PBEsol ΔSCF on r2SCAN+rVV10 geometries gives a C atom (bonded to H, 2 C and Mg, and to Ir of the surface) of intact adsorbed MgCp2 on (111) surface of iridium with 25% of its fcc hollows occupied by oxygen in a 2×2 superstructure (surface coverage 0.98 nm⁻²) (remark: its lab check passed, but had no case like this; partly dissociated, with a bond stretched by over 18%) a core-level C 1s binding energy (from the Fermi level, calibrated to one measured line) of 284.10 eV.

r2SCAN + Landauer transport gives the Σ33 (441)[1-10] symmetric tilt grain boundary in rock-salt TiN (remark: this method missed its lab check on pure metals' clean boundaries; may not be converged) a specific resistance of 0.719 fΩ m², a mean electron reflection probability of 47.9 % and a Landauer conductance per area of 0.6657 ×10¹⁵ S/m².

DFT-r2SCAN gives polar orthorhombic (space group No. 29) Hf0.5Zr0.5O2 co-substituted with La (6.25% of cation sites) and Ti (3.12% of cation sites) plus compensating O-site vacancies (1.56% of O sites) (stress-free, single Zr15Hf14La2TiO63 special quasirandom structure, lowest-barrier path found without constraints for polarization reversal in 32 formula units) (remark: not checked against measurements) a switching barrier of 21.0 meV per formula unit.

r2SCAN+rVV10 predicts that the reaction C2H5S* → C2H5* + S* at a full inhibitor layer of diethyl sulfide (bound by Et2S → C2H5S* + C2H5*; 2.7 per nm²) on bare W(110) (1.48 nm² cell) has a S-C distance at the transition state (a bond that the reaction breaks) of 2.21 Å, a lower bound on the transition state's imaginary frequency of 356 cm-1 and a zero-point correction to the activation barrier of -0.08 eV.

PBEsol ΔSCF on r2SCAN+rVV10 geometries gives a Cl atom (in Cl2Si; bonded to Si; one of 2 alike) of reacted SiCl2 (turned into Cl2HOSi (with OH from the slab, on Al)) on a-Al2O3 with OH coverage of 7.2 nm⁻² (surface coverage 0.90 nm⁻²) (remark: not checked against measurements; one small patch, and a learned potential made the glass; the surface is metastable, as it has a lower form; other products may be lower) a core-level Cl 2p3/2 binding-energy shift (relative to Cl bonded to Si in gaseous SiCl2) of -1.98 eV.

LC-ωPBE-D3(BJ)/SMD//B3LYP-D4 gives the aqueous cleavage of the Si-O bond of Si(CH=CH2)(OH)2-OSiH3 (a cluster model of a low-k film or a silane's monolayer) by HF with H3O⁺ (with 3 extra water molecules treated explicitly, 1 mol L⁻¹ preassembled etchant, via an associative pathway) (remark: this method missed its lab check) a Gibbs energy of the reactant complex relative to the separated reactants (25 °C) of 20.9 kJ/mol, a Gibbs energy of the first transition state relative to the separated reactants (Si-F forms and H transfer, 25 °C) of 68.7 kJ/mol, a Gibbs energy of the first intermediate relative to the separated reactants (adduct, 25 °C) of 46.8 kJ/mol, a Gibbs energy of the second transition state relative to the separated reactants (H transfer, 25 °C) of 47.1 kJ/mol, a Gibbs energy of the second intermediate relative to the separated reactants (adduct, 25 °C) of 43.6 kJ/mol and a Gibbs energy of the product complex relative to the separated reactants (25 °C) of 18.0 kJ/mol.

scalar-relativistic CCSD(T) gives a neutral Cu atom interacting with a neutral Sb atom in vacuum (lowest electronic state found, relative to the separated-atom limit) (remark: not checked against measurements) an interaction energy (0.7 Å apart) of 684.0 eV, an interaction energy (0.8 Å apart) of 420.4 eV, an interaction energy (0.9 Å apart) of 263.7 eV, an interaction energy (1 Å apart) of 162.8 eV, an interaction energy (1.1 Å apart) of 100.3 eV and an interaction energy (1.2 Å apart) of 62.45 eV.

rev-vdW-DF2//PBE0-D3(BJ) gives the gas-phase reaction TaCp(CO)4 → Ta(CO)4 + Cp (remark: not checked against measurements) a reaction enthalpy at 298 K of 485.0 kJ/mol.

DFT-r2SCAN predicts that Ti on the Al site at the coincidence interface between NiAl(110) and O-terminated α-quartz SiO2(0001) (solute on an Al site 1.2 Å from the interface, one per 1.74 nm², 15:8 cell match, 30° rotation, SiO2 strain 2.9% and 0.8%) (remark: not checked against measurements; an idealized interface, with no sites tried inside the SiO2; the partner has distorted) has a segregation energy from a substitutional site in bulk NiAl (negative if bound) of -0.58 eV.

DD-PBE0 on HSE06 geometries gives a vacancy–Al defect pair (V_{In}–Al_{Zn}) in InGaZnO4 (indium gallium zinc oxide) [P2/m, #10] (Ga and Zn ordered in rows, charge -1, spin 1/2, on the In site with 6 O at a mean 2.19 Å, about Cs symmetry, nucleus: In with 6 O at 2.15 to 2.22 Å, 3.83 Å from the atom with the most spin) (remark: the isotropic part lacks core polarization) an isotropic ¹¹⁵In hyperfine coupling a of -2.26 MHz and an axial ¹¹⁵In hyperfine coupling b (A∥ = a + 2b) of 0.39 MHz.

r2SCAN+rVV10 gives the reaction Si-N + HF → Si-F + H-N of one molecule with one Si-N bond in Si4O5N2 with an amorphous structure (at one 1.84 Å bond picked for a low product, with the attacked Si bonded to 3 O and 1 N, and the leaving N to 3 Si at angles of 110° and 142° to the bond, at the transition state) (remark: a learned potential made the glass) a distance from the attacked Si to the leaving N of 2.04 Å, a distance from the attacked Si to the molecule's F of 2.21 Å, a distance from the molecule's F to the transferred H of 1.03 Å and a distance from the leaving N to the transferred H of 1.46 Å.

r2SCAN ΔSCF on r2SCAN+rVV10 geometries predicts that a Ru atom (bonded to 4 C, and to 4 Mo of the surface) of intact adsorbed RuCp2 on bare (110)-oriented molybdenum surface (surface coverage 0.89 nm⁻²) (remark: not checked against measurements; partly dissociated, with a bond stretched by over 18%; less sure for a transition metal in a compound) has a core-level Ru 3d5/2 binding-energy shift (relative to Ru bonded to 10 C in gaseous RuCp2, after adding the adsorbate-free surface's work function) of -1.64 eV, an initial-state part of the Ru 3d5/2 shift (relative to Ru bonded to 10 C in gaseous RuCp2, after adding the adsorbate-free surface's work function) of 1.46 eV and a final-state (screening) part of the Ru 3d5/2 shift (relative to Ru bonded to 10 C in gaseous RuCp2, after adding the adsorbate-free surface's work function) of -3.10 eV.

DFT-r2SCAN predicts that an O atom (bonded to 2 In and 2 Zn at 2.01 to 2.19 Å) in amorphous In-Ga-Zn oxide (In:Ga:Zn = 3:1:2) (defect-free, quenched sample 6) (remark: such values missed their lab check; a learned potential made the glass) has a quadrupole coupling C_Q of ¹⁷O of 2.41 MHz and a field-gradient asymmetry η of 0.82.

LAK on r2SCAN geometries gives an O atom (bonded to 4 In at 2.12 to 2.47 Å) in amorphous indium gallium zinc oxide with an atomic ratio of In:Ga:Zn = 2:1:1 (pristine, quenched model 3) (remark: such values missed their lab check; a learned potential made the glass) a quadrupole coupling C_Q of ¹⁷O of 2.91 MHz.

r2SCAN-D4//PBE0-D3(BJ) predicts that the gas-phase reaction VO(OiPr)3 + NH3 → VO(NH2)(OiPr)2 + iPrOH (remark: not checked against measurements) has a reaction enthalpy at 298 K of 63.5 kJ/mol.

r2SCAN with HSE06 band edges predicts that Ti on C's site in 3C-SiC [F-43m] (in the growth that favours it most, with chemical potentials relative to the elements of -1.56 eV for Ti and -0.54 eV for C) (remark: a lower state may be missing; not checked against measurements) has a formation energy with Fermi level at valence band top (charge +1) of 6.42 eV and a formation energy with Fermi level at valence band top (charge 0) of 8.48 eV.

DFT-r2SCAN gives a Zn atom (bonded to 4 O; 3.46 Å from the defect) at an O vacancy holding two H (charge +2; as one H on metal and a hydroxyl; the missing O was bonded to 1 In and 2 Ga; nearest metals Ga at 2.0 Å, In at 2.0 Å, Ga at 2.5 Å, Zn at 3.5 Å and Ga at 3.5 Å) in amorphous indium gallium zinc oxide with an atomic ratio of In:Ga:Zn = 2:3:1 (remark: such values missed their lab check; a learned potential made the glass) a quadrupole coupling C_Q of ⁶⁷Zn of 24.0 MHz and a field-gradient asymmetry η of 0.50.

HISS gives amorphous indium gallium oxide (In:Ga = 3:1 in atomic ratio) with interstitial hydrogen (model 2 (180 atoms/cell)) (remark: a learned potential made the glass; not checked against measurements) a transition level below conduction band (+1/-1, between each charge's most stable site, counting only the hydride at -1) of -0.72 eV and a transition level below conduction band (+1/-1, between each charge's most stable site) of -0.47 eV.

r2SCAN+rVV10 gives the tetragonal polymorph of HfO2 (P42/nmc) with 6.25% of its cation sites taken by Al and 6.25% by Nb (epitaxially strained to the (001) plane of the polar phase at +2% biaxial strain, in its own lowest-energy orientation, single Hf28Al2Nb2O64 SQS) (remark: not checked against measurements; the tetragonal cell is distorted, and is tetragonal only on average) a shortest edge of the pseudocubic cell of 5.007 Å, a middle edge of the pseudocubic cell of 5.079 Å and a longest edge of the pseudocubic cell of 5.339 Å.

optB88-vdW//rev-vdW-DF2 gives Mo((CH3)3CN)2(HN(CH3)2)(NH2) adsorbed on Mo/N-terminated β-Mo2N(001) (remark: the same calculation in rev-vdW-DF2 missed its lab check; the program warned about an electronic state) a formation energy (against Mo(s), CH4(g), NH3(g) and H2(g)) of 2.91 eV.

rev-vdW-DF2 on r2SCAN+rVV10 geometries predicts that one H2 molecule on free-standing graphene with a single C vacancy (dissociated and chemisorbed) (remark: one such state, which may not be the lowest) has a net spin moment of 2 μB.

DFT-r2SCAN predicts that interstitial H near the interfaces of the ZrO2/SiO2/Si(001) structure (1.0 Å into the Si from interface 1, the upper (001) face of Si against SiO2, bonded to 2 Si at charge +1, bonded to 1 Zr at charge -1) (remark: one site in one model; one charge is only metastable; a lower state of another sort isn't counted; the same calculation in HSE06 missed its lab check) has a transition level above valence band of Si (+1/0) of 0.79 eV.

DFT-r2SCAN gives polar orthorhombic (Pca21) ZrO2 with Ti on 18.8% of the cation sites (stress-free, one quasi-random Zr26Ti6O64 cell, uniform polarization reversal through the tetragonal structure) (remark: the same calculation in r2SCAN+rVV10 missed its lab check; real films switch at far lower fields) an intrinsic coercive field from the path's steepest slope (forward) of 8.1 MV/cm and an intrinsic coercive field from the path's steepest slope (backward) of 6.1 MV/cm.

ωB97X-D3(BJ) gives the gas-phase reaction HfCpCl3 + Si(OH)(NH2)3 → Hf(OSi(NH2)3)Cl3 + CpH (second reactant: a molecular model of a silanol on nitride; surface modeled: silicon nitride) a H-C distance (new bond in the second product) of 1.11 Å and a H-C Mayer bond order (new bond in the second product) of 0.92.